Simulation summary

C₁₁H₁₆BrN (space group P2₁, monoclinic); r2SCAN+rVV10; Vzz(N) -2.10 ×10²¹ V/m²; EFG asymmetry parameter η at the N site 0.98; magnitude of the N quadrupole coupling constant 1.04 MHz; highest nuclear quadrupole resonance frequency of nitrogen 1.03 MHz; Vzz(Br) 6.19 ×10²¹ V/m²; EFG asymmetry parameter η at the Br site 0.23
Cs₄FeO₄ (space group P2₁/c, monoclinic); r2SCAN+U; Vzz(Fe) 2.10 ×10²¹ V/m²; EFG asymmetry parameter η at the Fe site 0.43
KAg₂MnCl₈ (space group P-1, triclinic); r2SCAN+U+rVV10; Vzz(K) 1.86 ×10²¹ V/m²; EFG asymmetry parameter η at the K site 0.86; magnitude of the K quadrupole coupling constant 2.71 MHz; highest nuclear quadrupole resonance frequency of potassium 1.51 MHz; Vzz(Ag) 1.36 ×10²¹ V/m²; EFG asymmetry parameter η at the Ag site 0.77
TiAg₂ (space group P4/nmm, tetragonal); r²SCAN; Vzz(Ti) -0.32 ×10²¹ V/m²; EFG asymmetry parameter η at the Ti site 0.00; magnitude of the Ti quadrupole coupling constant 1.90 MHz; highest nuclear quadrupole resonance frequency of titanium 0.407 MHz
La₂NiGa₃ (space group Cm, monoclinic); r²SCAN; Vzz(Ni) -2.44 ×10²¹ V/m²; EFG asymmetry parameter η at the Ni site 0.48; magnitude of the Ni quadrupole coupling constant 9.55 MHz; highest nuclear quadrupole resonance frequency of nickel 4.96 MHz
YPt2ZnAl (space group I-4m2); r²SCAN; Vzz(Y) 8.93 ×10²¹ V/m²; EFG asymmetry parameter η at the Y site 0.00; Vzz(Zn) -0.99 ×10²¹ V/m²; EFG asymmetry parameter η at the Zn site 0.00; magnitude of the Zn quadrupole coupling constant 2.93 MHz; highest nuclear quadrupole resonance frequency of zinc 0.880 MHz
Zr₄AlPN₂ (space group P-6m2, hexagonal); r²SCAN; Vzz(Al) -5.21 ×10²¹ V/m²; EFG asymmetry parameter η at the Al site 0.00; magnitude of the Al quadrupole coupling constant 18.5 MHz; highest nuclear quadrupole resonance frequency of aluminum 5.54 MHz; Vzz(P) -0.16 ×10²¹ V/m²; EFG asymmetry parameter η at the P site 0.00
ScMnRuSi2 (space group I-4m2); r²SCAN; Vzz(Si) -0.55 ×10²¹ V/m²; EFG asymmetry parameter η at the Si site 0.72
RuPt2 (space group Cmcm); r²SCAN; Vzz(Ru) -1.13 ×10²¹ V/m²; EFG asymmetry parameter η at the Ru site 0.83; magnitude of the Ru quadrupole coupling constant 12.5 MHz; highest nuclear quadrupole resonance frequency of ruthenium 3.41 MHz
Ca₂BeGe₂O₇ (space group P-42₁m, tetragonal); r²SCAN; Vzz(Ca) -2.84 ×10²¹ V/m²; EFG asymmetry parameter η at the Ca site 0.12; magnitude of the Ca quadrupole coupling constant 2.81 MHz; highest nuclear quadrupole resonance frequency of calcium 0.600 MHz; Vzz(Be) 0.056 ×10²¹ V/m²; EFG asymmetry parameter η at the Be site 0.00
Rb₂SnBr₆ (rubidium hexabromostannate(IV)) (space group I4/m, tetragonal); r2SCAN+rVV10; Vzz(Rb) -0.23 ×10²¹ V/m²; EFG asymmetry parameter η at the Rb site 0.00; magnitude of the Rb quadrupole coupling constant 0.754 MHz; highest nuclear quadrupole resonance frequency of rubidium 0.377 MHz; Vzz(Sn) 0.34 ×10²¹ V/m²; EFG asymmetry parameter η at the Sn site 0.00
AuF (gold monofluoride) (space group P2₁/m, monoclinic); r2SCAN+rVV10; Vzz(F) -11.7 ×10²¹ V/m²; EFG asymmetry parameter η at the F site 0.51
CaPdGaSn (space group R3m, rhombohedral); r²SCAN; Vzz(Sn) 1.06 ×10²¹ V/m²; EFG asymmetry parameter η at the Sn site 0.00
AgCrGeS₃ (space group Cmcm, orthorhombic); r²SCAN; Vzz(Ag) -15.3 ×10²¹ V/m²; EFG asymmetry parameter η at the Ag site 0.12; Vzz(Cr) 5.72 ×10²¹ V/m²; EFG asymmetry parameter η at the Cr site 0.19; magnitude of the Cr quadrupole coupling constant 20.7 MHz; highest nuclear quadrupole resonance frequency of chromium 10.4 MHz
Hf₂PtP₂ (space group P6₃/mmc, hexagonal); r²SCAN; Vzz(Hf) -1.54 ×10²¹ V/m²; EFG asymmetry parameter η at the Hf site 0.00; magnitude of the Hf quadrupole coupling constant 126 MHz; highest nuclear quadrupole resonance frequency of hafnium 26.9 MHz
Cs3AlSb2 (space group Ibam); r2SCAN+rVV10; Vzz(Al) -0.21 ×10²¹ V/m²; EFG asymmetry parameter η at the Al site 0.53; magnitude of the Al quadrupole coupling constant 0.750 MHz; highest nuclear quadrupole resonance frequency of aluminum 0.215 MHz; Vzz(Sb) -18.4 ×10²¹ V/m²; EFG asymmetry parameter η at the Sb site 0.31
Sr2Pt4Si2As (space group I-4m2); r²SCAN; Vzz(As) 5.85 ×10²¹ V/m²; EFG asymmetry parameter η at the As site 0.00; magnitude of the As quadrupole coupling constant 44.0 MHz; highest nuclear quadrupole resonance frequency of arsenic 22.0 MHz
NaAlSi₂O₆ jadeite; r²SCAN; Vzz(Na) 1.37 ×10²¹ V/m²; EFG asymmetry parameter η at the Na site 0.23; magnitude of the Na quadrupole coupling constant 3.46 MHz; highest nuclear quadrupole resonance frequency of sodium 1.74 MHz; Vzz(Al) -0.34 ×10²¹ V/m²; EFG asymmetry parameter η at the Al site 0.92
CuRhTe₄ (space group P2/m, monoclinic); r2SCAN+rVV10; Vzz(Cu) 1.28 ×10²¹ V/m²; EFG asymmetry parameter η at the Cu site 0.63; magnitude of the Cu quadrupole coupling constant 6.81 MHz; highest nuclear quadrupole resonance frequency of copper 3.62 MHz; Vzz(Rh) 3.16 ×10²¹ V/m²; EFG asymmetry parameter η at the Rh site 0.43
RaLa₂Mn₂O₇ (space group I4/mmm, tetragonal); r2SCAN+U; Vzz(Mn) 1.11 ×10²¹ V/m²; EFG asymmetry parameter η at the Mn site 0.00; magnitude of the Mn quadrupole coupling constant 8.83 MHz; highest nuclear quadrupole resonance frequency of manganese 2.65 MHz
ZrTiCoPd (space group P4mm, tetragonal); r²SCAN; Vzz(Zr) -6.41 ×10²¹ V/m²; EFG asymmetry parameter η at the Zr site 0.00; magnitude of the Zr quadrupole coupling constant 27.3 MHz; highest nuclear quadrupole resonance frequency of zirconium 8.18 MHz; Vzz(Ti) 1.66 ×10²¹ V/m²; EFG asymmetry parameter η at the Ti site 0.00
K₂CaMg₅Si₈O₂₂(OH)₂ (space group C2, monoclinic); r²SCAN; Vzz(Ca) 3.42 ×10²¹ V/m²; EFG asymmetry parameter η at the Ca site 0.92; magnitude of the Ca quadrupole coupling constant 3.38 MHz; highest nuclear quadrupole resonance frequency of calcium 0.658 MHz; Vzz(H) 4.84 ×10²¹ V/m²; EFG asymmetry parameter η at the H site 0.01
CsCaCdI5 (space group C2/c); r2SCAN+rVV10; Vzz(Cs) 5.53 ×10²¹ V/m²; EFG asymmetry parameter η at the Cs site 0.19; magnitude of the Cs quadrupole coupling constant 0.458 MHz; highest nuclear quadrupole resonance frequency of cesium 0.098 MHz; Vzz(Ca) -2.19 ×10²¹ V/m²; EFG asymmetry parameter η at the Ca site 0.32
KLaMgBr₆ (space group P-31c, trigonal); r2SCAN+rVV10; Vzz(Br) -9.00 ×10²¹ V/m²; EFG asymmetry parameter η at the Br site 0.64; magnitude of the Br quadrupole coupling constant 67.2 MHz; highest nuclear quadrupole resonance frequency of bromine 35.8 MHz
MgHfCl₆ (space group P-31c, trigonal); r2SCAN+rVV10; Vzz(Mg) 0.029 ×10²¹ V/m²; EFG asymmetry parameter η at the Mg site 0.00; magnitude of the Mg quadrupole coupling constant 0.141 MHz; highest nuclear quadrupole resonance frequency of magnesium 0.042 MHz; Vzz(Hf) 1.26 ×10²¹ V/m²; EFG asymmetry parameter η at the Hf site 0.00
SrMn₂C₂ (space group I4/mmm, tetragonal); r²SCAN; Vzz(Sr) -8.23 ×10²¹ V/m²; EFG asymmetry parameter η at the Sr site 0.00; magnitude of the Sr quadrupole coupling constant 60.7 MHz; highest nuclear quadrupole resonance frequency of strontium 10.1 MHz; Vzz(Mn) 6.10 ×10²¹ V/m²; EFG asymmetry parameter η at the Mn site 0.00
Ba₂Rh₆SnAs (space group R-3, rhombohedral); r²SCAN; Vzz(Ba) -14.7 ×10²¹ V/m²; EFG asymmetry parameter η at the Ba site 0.00; magnitude of the Ba quadrupole coupling constant 83.9 MHz; highest nuclear quadrupole resonance frequency of barium 41.9 MHz; Vzz(Rh) -2.19 ×10²¹ V/m²; EFG asymmetry parameter η at the Rh site 0.87
Cu₅Au₄Zn₂ (space group P2/m, monoclinic); r²SCAN; Vzz(Zn) 3.30 ×10²¹ V/m²; EFG asymmetry parameter η at the Zn site 0.16; magnitude of the Zn quadrupole coupling constant 9.74 MHz; highest nuclear quadrupole resonance frequency of zinc 2.91 MHz
Rb₅Zr₂F₁₃ (space group C2/m, monoclinic); r²SCAN; Vzz(Zr) 5.41 ×10²¹ V/m²; EFG asymmetry parameter η at the Zr site 0.86; magnitude of the Zr quadrupole coupling constant 23.0 MHz; highest nuclear quadrupole resonance frequency of zirconium 6.23 MHz
Sr₅IrAg (space group C2/c, monoclinic); r²SCAN; Vzz(Ag) 2.82 ×10²¹ V/m²; EFG asymmetry parameter η at the Ag site 0.88
Y₂IrZnC (space group P4/mmm, tetragonal); r²SCAN; Vzz(C) -3.54 ×10²¹ V/m²; EFG asymmetry parameter η at the C site 0.00
Na₄EuGe₂S₆ (space group C2, monoclinic); r²SCAN; Vzz(Eu) -5.11 ×10²¹ V/m²; EFG asymmetry parameter η at the Eu site 0.04; magnitude of the Eu quadrupole coupling constant 112 MHz; highest nuclear quadrupole resonance frequency of europium 33.5 MHz; Vzz(Ge) -6.01 ×10²¹ V/m²; EFG asymmetry parameter η at the Ge site 0.15